Computed values

With PBEsol, we obtain for magnesium indium oxide [P2$_1$/m, #11] a maximum phonon frequency at Γ (simulation cell) of 669.2 cm^-1.
With PET-OMat-S (machine-learned potential), we obtain for Ta$_3$NiPt [Fmm2, #42] a maximum phonon frequency at Γ (simulation cell) of 196.4 cm^-1 and a Ta$_3$Ni$_2$–Ta$_3$Pt$_2$ mixing energy (I4/mmm endmembers as reference) of -11.66 meV/atom.
With r2SCAN, we obtain for MoO3 [P-421m] a maximum phonon frequency at Γ (simulation cell) of 1018 cm^-1.
Calculations on TaAsP [P$\bar{1}$, #2] with PBEsol yield a maximum phonon frequency at Γ (simulation cell) of 379.0 cm^-1.
With r2SCAN, we obtain for ordered Sn$_{0.5}$Ge$_{0.5}$Te [P4/mmm, #123] a maximum phonon frequency at Γ (simulation cell) of 100.2 cm^-1.
With PBEsol, we obtain for ordered Cd$_{0.5}$Zn$_{0.5}$Al$_{0.5}$In$_{1.5}$O$_4$ [R3m, #160] a maximum phonon frequency at Γ (simulation cell) of 658.3 cm^-1.
With PBEsol, we obtain for ordered Sn$_{0.25}$Si$_{0.75}$ [Cm, #8] a maximum phonon frequency at Γ (simulation cell) of 464.2 cm^-1.
Calculations on MnZnTe2 [P-4m2] with r2SCAN+rVV10 yield a maximum phonon frequency at Γ (simulation cell) of 225.4 cm^-1 and a maximum site-projected spin moment of 4.280 μ_B.
Calculations on MgHfIrAl [F-43m] with PBE0 yield a maximum phonon frequency at Γ (simulation cell) of 372.1 cm^-1.
Calculations on IrCrO$_4$ [Cmmm, #65] with SevenNet-0 (machine-learned potential) yield a maximum phonon frequency at Γ (simulation cell) of 693.9 cm^-1.
Calculations on cubic KTO with PBEsol yield a maximum phonon frequency at Γ (simulation cell) of 917.0 cm^-1.
Calculations on Ca$_2$Au$_2$Ga [C2/m, #12] with PET-OMat-S (machine-learned potential) yield a maximum phonon frequency at Γ (simulation cell) of 194.7 cm^-1.